Calculated properties

| crystal | case | functional | remark | result |
|---|---|---|---|---|
| amorphous SiO2 with 4.1 OH per nm² | etch step (*O)2SiF2 + HF(g) + HF(g) → (*O)SiF3 + *OH + HF(g) (HF breaking the Si-O back bond, with a second HF as the proton's relay; once the site has reacted with 1 HF), at a site where one Si atom starts bonded to F at 1.57, F at 1.57, O at 1.61, O at 1.61 Å, 1.45 nm² cell | r2SCAN+rVV10 | one patch of a glass that a learned potential made; one site of one small amorphous model; the surface is metastable, as it has a lower form | Si-F distance at the transition state (a bond that the reaction forms) 1.91 Å; F-H distance at the transition state (a bond that the reaction forms) 1.14 Å; O-H distance at the transition state (a bond that the reaction forms) 1.18 Å; F-H distance at the transition state (a bond that the reaction breaks, shorter of two) 1.15 Å; F-H distance at the transition state (a bond that the reaction breaks, longer of two) 1.18 Å; Si-O distance at the transition state (a bond that the reaction breaks) 1.75 Å |
| Si(111) covered by 1 ML H (one per top Si atom) | etch step (*Si)Si(OH)3 + HF(g) → *SiH + SiF(OH)3(g) (HF breaking the last Si-Si back bond; once the site has reacted with 2 H2O), surface unit cell of 1.15 nm² | r2SCAN+rVV10 | - | Si-F distance at the transition state (a bond that the reaction forms) 2.21 Å; Si-H distance at the transition state (a bond that the reaction forms) 1.83 Å; F-H distance at the transition state (a bond that the reaction breaks) 1.23 Å; Si-Si distance at the transition state (a bond that the reaction breaks) 2.78 Å; lower bound on the transition state's imaginary frequency 1012 cm-1 |